DFT results

Crystal & Space group & Case & Functional & Remark & Result & experiment \\
\hline
ordered Ga$_{0.5}$Al$_{1.5}$O$_{3}$ & Cm & +2% biaxial strain in the (100) plane & PET-MAD-S 1.6 (machine-learned potential) & - & atomic volume 9.9 Å^3/atom & - \\
IrNiSi$_{2}$ & Pmm2 & +2% biaxial strain in the (001) plane, other dimensions held & PBEsol & - & mean nearest-neighbor separation 2.378 Å; shortest bond length from Ni to its first coordination sphere 2.315 Å; largest Ni–ligand distance in the first coordination shell 2.964 Å & - \\
In2P3 & C2/m & - & PBEsol & - & heat of formation 0.09 eV atom⁻¹ & - \\
ordered KBr$_{0.5}$I$_{0.5}$ & P4/mmm & - & PET-MAD-S 1.6+D3(BJ) (machine-learned potential) & - & atomic volume 34.4 Å^3/atom & - \\
HfSnO$_{4}$ & Cmmm & +1% biaxial strain in the (001) plane, other dimensions held & PBEsol & - & strain energy 3.055 meV/atom; average in-plane stress (tensile positive) 4.184 GPa & - \\
Pt$_{4}$SSe$_{4}$Te$_{3}$ & Pm & - & r2SCAN+D3(BJ) & - & theoretical bandgap 0.00 eV & - \\
CrSe$_{2}$ & - & two-dimensional crystal & HSE06 & - & magnetization M 0.78 μB/atom & - \\
ZrRuNiSi$_{2}$ & I-4m2 & - & SCAN & doubtful: it includes the strain energy of another functional's geometry & heat of formation -0.84 eV atom⁻¹ & - \\
SnO & Pmn2$_{1}$ & - & rVV10 & - & structural energy difference relative to the Cmce form -41.11 meV/atom & - \\
cubic HfO2 & Fm-3m & - & GW (G0W0 from PBE) & - & theoretical bandgap 5.43 eV & HfO2 (phase not stated): band gap 5.8 eV (approximate value) \\
Cu$_{2}$ZrP$_{2}$ & P-3m1 & -1.2% uniaxial strain along [0001] & PBEsol & - & lattice parameter a 3.784 Å; c 6.011 Å; mass per unit volume 6.243 g/cm3; mean nearest-neighbor separation 2.349 Å; shortest bond length from Cu to its first coordination sphere 2.270 Å; largest Cu–ligand distance in the first coordination shell 2.353 Å & - \\
WMoSe$_{2}$Te$_{2}$ & P2$_{1}$/m & - & LDA & doubtful: it includes the strain energy of another functional's geometry & heat of formation -0.37 eV atom⁻¹ & - \\
Rb2PbCdI6 & P4/mmm & - & PBEsol & - & heat of formation -1.08 eV atom⁻¹ & - \\
SrLa & Cmmm & - & PBEsol & - & DOS near E$_{F}$ (about ±0.2 eV) 1.637 states/eV per atom; avg. Fermi velocity v$_{F}$ 2.392 10⁵ m/s & - \\
MnCo$_{7}$ & Cmm2 & - & r2SCAN & - & DOS near E$_{F}$ (about ±0.2 eV) 0.889 states/eV per atom; spin polarization around the Fermi energy -69.91 %; maximum local spin moment 3.379 Bohr magnetons & - \\
Bi$_{4}$As & I4/mmm & - & PBE & - & lattice parameter a 3.824 Å; c 20.12 Å; mass per unit volume 10.28 g/cm3; mean nearest-neighbor separation 3.239 Å & - \\